{"formula": "trigonal sodium lithium niobium selenide (NaLiNb₂Se₄)", "sg": "P3̄m1", "case": "(101̄0) facet, film thickness 15.1 Å", "xc": "HSE06 hybrid DFT", "theoretical bandgap energy [eV]": 0.00}
{"formula": "monoclinic rubidium tin chloride (RbSnCl₃)", "sg": "P2₁/m", "case": "(100) facet, film thickness 11.0 Å", "xc": "HSE06 hybrid DFT", "theoretical bandgap energy [eV]": 4.25}
{"formula": "cubic Y-Ag-Al compound YAg₂Al(110) surface", "sg": "Fm3̄m", "case": "film thickness 11.9 Å", "xc": "HSE06 hybrid DFT", "theoretical bandgap energy [eV]": 0.00}
{"formula": "monoclinic As1 S5 Sc6", "sg": "C2/m", "xc": "r²SCAN+SOC", "theoretical bandgap energy [eV]": 0.00}
{"formula": "tetragonal Mg-La-Y compound Mg₅LaY₂(100) surface", "sg": "I4/mmm", "case": "film thickness 7.9 Å", "xc": "HSE06 hybrid DFT", "theoretical bandgap energy [eV]": 0.00}
{"formula": "SrPd2Ge2", "sg": "I4/mmm", "case": "(100) surface, 6.6 Å film", "xc": "r²SCAN+rVV10", "theoretical bandgap energy [eV]": 0.00, "lab value": "bulk SrPd2Ge2 (ThCr2Si2 type, I4/mmm): band gap 0 eV (a metal, no gap)"}
{"formula": "cubic Sn-Au compound SnAu(110) surface", "sg": "Pm3̄m", "case": "film thickness 14.8 Å", "xc": "HSE06 hybrid DFT", "theoretical bandgap energy [eV]": 0.00, "lab value": "bulk SnAu (B8_1, P63/mmc): band gap 0 eV (a metal, no gap)"}
{"formula": "orthorhombic Mg-Y-Co-Cu compound MgYCo₂Cu₂", "sg": "Imm2", "xc": "DFT-LDA", "theoretical bandgap energy [eV]": 0.00}